Computed values

Q: What does r²SCAN+D4 give for Ba6Au3SbAs2 [Immm]?
A: The formation energy referenced to the Fm-3m phases of Ba2AuSb and Ba2AuAs is 0.672 meV per atom.